First-principles data

(100) RhZrMg2 surface [I4/mmm, no. 139], 8.6 Å film; r²SCAN; mean nearest-neighbour (NN) spacing 2.748 angstrom; distance between the top and bottom atomic planes of the slab 7.097 angstrom; shortest nearest-neighbor distance 2.583 angstrom
RbLi2InCl6 [R-3], (11-20) surface, 6.4 Å film; HSE; mean nearest-neighbour (NN) spacing 2.478 angstrom; distance between the top and bottom atomic planes of the slab 5.220 angstrom; shortest nearest-neighbor distance 2.267 angstrom
(110) InZnMg3 surface [C2/m, no. 12], 8.1 Å film; GGA-PBEsol; mean nearest-neighbour (NN) spacing 2.771 angstrom; distance between the top and bottom atomic planes of the slab 6.988 angstrom; shortest nearest-neighbor distance 2.563 angstrom
(100) PdPtBa2 surface [P21/m, no. 11], 11.4 Å film; r²SCAN; mean nearest-neighbour (NN) spacing 2.951 angstrom; distance between the top and bottom atomic planes of the slab 9.095 angstrom; shortest nearest-neighbor distance 2.809 angstrom
(100) GeSc2Te4 surface [I-4m2, no. 119], 5.8 Å film; r²SCAN; mean nearest-neighbour (NN) spacing 2.777 angstrom; distance between the top and bottom atomic planes of the slab 3.769 angstrom; shortest nearest-neighbor distance 2.734 angstrom
(110) Al3Co2Nb surface [P4/mmm, no. 123], 8.0 Å film; r²SCAN; mean nearest-neighbour (NN) spacing 2.460 angstrom; distance between the top and bottom atomic planes of the slab 6.207 angstrom; shortest nearest-neighbor distance 2.362 angstrom
(001) NbTa4C4 surface [I4/m, no. 87], 4.4 Å film; r²SCAN; mean nearest-neighbour (NN) spacing 2.149 angstrom; distance between the top and bottom atomic planes of the slab 2.501 angstrom; shortest nearest-neighbor distance 2.135 angstrom
(100) SnCu2Au2 surface [P4/mbm, no. 127], 3.5 Å film; r²SCAN; mean nearest-neighbour (NN) spacing 2.547 angstrom; distance between the top and bottom atomic planes of the slab 2.350 angstrom; shortest nearest-neighbor distance 2.456 angstrom
(010) Sc6Sb5Se surface [C2/m, no. 12], 12.2 Å film; r²SCAN; mean nearest-neighbour (NN) spacing 2.839 angstrom; distance between the top and bottom atomic planes of the slab 10.70 angstrom; shortest nearest-neighbor distance 2.677 angstrom
BaCuBi [I41md], (110) surface, 10.0 Å film; r²SCAN; mean nearest-neighbour (NN) spacing 2.867 angstrom; distance between the top and bottom atomic planes of the slab 8.638 angstrom; shortest nearest-neighbor distance 2.577 angstrom
(010) Ba2GeBi2 surface [C2/m, no. 12], 6.9 Å film; r²SCAN; mean nearest-neighbour (NN) spacing 2.991 angstrom; distance between the top and bottom atomic planes of the slab 4.897 angstrom; shortest nearest-neighbor distance 2.668 angstrom
(11-20) ordered Ag3In0.5Al0.5 surface [R-3, no. 148], 7.6 Å film; r²SCAN; mean nearest-neighbour (NN) spacing 2.680 angstrom; distance between the top and bottom atomic planes of the slab 6.053 angstrom; shortest nearest-neighbor distance 2.570 angstrom